Calculated properties

We ran SCAN+rVV10 on Sc4SnSb2Se in I-42m (remark: doubtful) and found that its directional harmonic mean hole mass ⟨1/m_h*⟩⁻¹ is 1.133 m_0.